Simulation summary

HSE gives rhombohedral ordered SnS$_{0.4}$Se$_{0.4}$Te$_{0.2}$ (R3m, no. 160) (under biaxial strain of -1.2% in the (10$\bar{1}$0) plane) a theoretical direct band gap of 0.277 eV, an energy difference ΔE with respect to the unstrained lattice of 1.290 meV/atom and a mean in-plane stress σ$_{∥}$ (positive = tensile) of -0.630 GPa.